At the HISS+SOC level, the (010) La3Al4Ge2 surface (space group C2/m) (4.3 Å film) shows a density of states within about 0.2 eV of the Fermi level of 0.430 states/eV per atom.
According to DFT-LDA, the (100) RuNiSi surface (space group Pnma) (8.2 Å film) has a density of states within about 0.2 eV of the Fermi level of 1.092 states/eV per atom.
According to r²SCAN, the (101) cobalt digermanide surface (space group I4/mcm) (9.4 Å film) has a density of states within about 0.2 eV of the Fermi level of 0.579 states/eV per atom.
At the DFT-LDA level, the (110) surface of V3Al (space group P4/mmm) (10.8 Å film) shows a density of states within about 0.2 eV of the Fermi level of 0.986 states/eV per atom.